With r2SCAN+rVV10, we obtain for MgTiN₂ (space group P6₃/mmc) a mass density of 4.27 g/cm^3 and an atomisation energy per atom of 5.51 eV per atom.
With r2SCAN+rVV10, we obtain for ordered RhIn₀.₈Al₀.₂ (space group Cmmm) a mass density of 10.60 g/cm^3, a signed distance to the hull of all other phases (positive above) of 34 meV/atom, an atomisation energy per atom of 4.97 eV per atom and an electronic DOS g(EF) of 0.54 per eV per atom.
Calculations on KW₃Te₃ (space group R3̄) with r2SCAN+rVV10 yield a mass density of 8.67 g/cm^3, a signed distance to the hull of all other phases (positive above) of 309 meV/atom and an atomisation energy per atom of 4.87 eV per atom.
With r2SCAN, we obtain for Be49C17N10 (space group Cm) a mass density of 2.54 g/cm^3, a signed distance to the hull of all other phases (positive above) of 50 meV/atom and an atomisation energy per atom of 5.33 eV per atom.
Calculations on La₃CuO₃Se₂ (space group P4/nmm) with r2SCAN yield a mass density of 6.47 g/cm^3, a signed distance to the hull of all other phases (positive above) of 2 meV/atom and an atomisation energy per atom of 6.12 eV per atom.
With r2SCAN, we obtain for YNiRh₂B (space group P4/mmm) a mass density of 8.70 g/cm^3, a signed distance to the hull of all other phases (positive above) of -23 meV/atom and an electronic DOS g(EF) of 0.05 per eV per atom.
Calculations on La₆Cu₇GaO₁₄ (space group R3̄) with PBEsol yield a mass density of 5.62 g/cm^3 and a signed distance to the hull of all other phases (positive above) of 90 meV/atom.
Calculations on NaBeN (space group Cmce) with r2SCAN yield a mass density of 2.36 g/cm^3, a signed distance to the hull of all other phases (positive above) of -46 meV/atom and an atomisation energy per atom of 3.97 eV per atom.
With r2SCAN, we obtain for K₇La₅H₂O₁₀ (space group P3̄m1) a mass density of 4.13 g/cm^3, a signed distance to the hull of all other phases (positive above) of 4 meV/atom and an atomisation energy per atom of 4.88 eV per atom.
Calculations on Mn2Sb (space group Cmcm) with r2SCAN yield a mass density of 6.78 g/cm^3, a signed distance to the hull of all other phases (positive above) of 124 meV/atom, an atomisation energy per atom of 3.04 eV per atom and an electronic DOS g(EF) of 0.68 per eV per atom. In experiments on Mn2Sb (P4/nmm), the density is 7 g/cm³.
With r2SCAN, we obtain for CuAg3Au3Ga2 (space group P-62m) a mass density of 12.60 g/cm^3, an atomisation energy per atom of 3.24 eV per atom and an electronic DOS g(EF) of 0.234 per eV per atom.
With r2SCAN, we obtain for CaIr₂Be₂ (space group I4/mmm) a mass density of 9.74 g/cm^3, a signed distance to the hull of all other phases (positive above) of 172 meV/atom, an atomisation energy per atom of 5.17 eV per atom and an electronic DOS g(EF) of 0.30 per eV per atom.
With r2SCAN+rVV10, we obtain for Na₄(BH₄)₃Br (space group I4̄2m) a mass density of 1.73 g/cm^3, a signed distance to the hull of all other phases (positive above) of 0 meV/atom and an atomisation energy per atom of 3.18 eV per atom.
Calculations on Zr₃NbMoMnGe₃ (space group Pmn2₁) with r2SCAN yield a mass density of 7.58 g/cm^3, a signed distance to the hull of all other phases (positive above) of 46 meV/atom, an atomisation energy per atom of 5.56 eV per atom and an electronic DOS g(EF) of 0.44 per eV per atom.
With r2SCAN, we obtain for Cs₄Ta₇Se₁₄ (space group Pm) a mass density of 7.07 g/cm^3, a signed distance to the hull of all other phases (positive above) of 13 meV/atom, an atomisation energy per atom of 4.90 eV per atom and an electronic DOS g(EF) of 0.38 per eV per atom.
With r2SCAN+rVV10, we obtain for K₂BaAu₄ (space group R3̄m) a mass density of 6.84 g/cm^3, a signed distance to the hull of all other phases (positive above) of 36 meV/atom, an atomisation energy per atom of 3.21 eV per atom and an electronic DOS g(EF) of 0.33 per eV per atom.
With r2SCAN, we obtain for Ti3Si5Sb (space group Pmmn) a mass density of 4.87 g/cm^3, a signed distance to the hull of all other phases (positive above) of 11 meV/atom, an atomisation energy per atom of 4.97 eV per atom and an electronic DOS g(EF) of 0.28 per eV per atom.
Calculations on MgTaNb₂ (space group P4/nmm) with r2SCAN+rVV10 yield a mass density of 8.62 g/cm^3, a signed distance to the hull of all other phases (positive above) of 133 meV/atom, an atomisation energy per atom of 5.79 eV per atom and an electronic DOS g(EF) of 1.05 per eV per atom.
With r2SCAN+rVV10, we obtain for Rb₂Ge₂Se₅ (space group R3) a mass density of 3.79 g/cm^3 and an atomisation energy per atom of 3.36 eV per atom. Experiment gives Rb2Ge2Se5 (phase not stated) a density of 4.04 g/cm³ (calculated from X-ray cell).
Calculations on Li₂₉MgZnO(CN₂)₁₅(NH₂) (space group Cm) with r2SCAN+rVV10 yield a mass density of 1.64 g/cm^3, a signed distance to the hull of all other phases (positive above) of 35 meV/atom and an atomisation energy per atom of 4.80 eV per atom.
With r2SCAN+U+rVV10, we obtain for Ca₂CuO₂I₂ (space group P4/mnc) a mass density of 4.56 g/cm^3 and a signed distance to the hull of all other phases (positive above) of 22 meV/atom.
Calculations on Na3Ti8N12 (space group P-3m1) with r2SCAN yield a mass density of 4.03 g/cm^3, a signed distance to the hull of all other phases (positive above) of 79 meV/atom, an atomisation energy per atom of 5.71 eV per atom and an electronic DOS g(EF) of 0.26 per eV per atom.
Calculations on Co₂NiPt₃ (space group P2₁/m) with r2SCAN yield a mass density of 15.86 g/cm^3, a signed distance to the hull of all other phases (positive above) of 5 meV/atom, an atomisation energy per atom of 5.33 eV per atom and an electronic DOS g(EF) of 0.85 per eV per atom.
Calculations on Ta₅W₁₇Ge₂ (space group P4mm) with r2SCAN yield a mass density of 17.83 g/cm^3, an atomisation energy per atom of 7.60 eV per atom and an electronic DOS g(EF) of 0.515 per eV per atom.